Simulation summary

[DD-PBE0 on HSE06 geometries] monoclinic ZrO2 (space group P21/c), Cl on O's site next to a vacancy of O, charge 0, spin 1/2, on the O site with 3 Zr at a mean 2.09 Å and the O site with 3 Zr at a mean 2.09 Å, about C1 symmetry: total chlorine spin population = 0.03 electrons, total oxygen spin population = 0.26 electrons, total zirconium spin population = 0.71 electrons